[r2SCAN meta-GGA] orthorhombic In3 La2 N5 in Pmn21: calculated least direct gap = 0.38 eV
[r2SCAN+rVV10] Be4As2S in P42/nmc: energy of formation = -0.5 eV per atom
[r2SCAN+rVV10] monoclinic Al2 Nb1 Te6 V1 in C2/c: net moment = 0.1 μB per atom
[HSE06 hybrid DFT] orthorhombic Be5 N4 Zn1 in Pmmn: calculated least direct gap = 3.06 eV